Simulation summary

According to PBEsol, TiFe2Al (space group Fm-3m) has a formation energy from the elements of -0.5 eV/atom.
At the HSE06 level, SnYN2 (space group R-3m) shows a bulk modulus B0 of 144 GPa.
According to PET-OMAD-S (machine-learned potential), Pb2Sn2S3Se (space group R3m) has a formation energy from the elements of -0.5 eV/atom.
At the PBEsol+DMFT level, Nb2TiSi2 (space group P4/mbm) shows a largest paramagnetic-state d-shell local moment at long times of 0.082 μB, a max. instantaneous d moment of 1.718 μB and a quasiparticle mass enhancement of 1.115.
At the MACE-MPA-0 (machine-learned potential) level, Mg2Pb2SnS5 (space group R3m) shows a shear modulus (VRH average) of 27.40 GPa, a Hill-averaged Young's modulus of 70.81 GPa, an elastic constant C11 of 83.66 GPa, an elastic constant C12 of 37.36 GPa, an elastic constant C13 of 42.57 GPa and an elastic constant C33 of 101.8 GPa.
At the r²SCAN level, AlIn2 (space group P4/mmm) (remark: doubtful) shows an average Fermi velocity of 9.962 10⁵ m/s.
At the HSEsol level, Ga2In2NSb3 (space group P3m1) (at the lattice parameters of In2Al2NSb3) shows a calculated electronic band gap of 0.0 eV.
At the r²SCAN level, Lu2Ba3O7 (space group I4/mmm) (at 3 gigapascals) shows a volumetric strain of -2.698 %.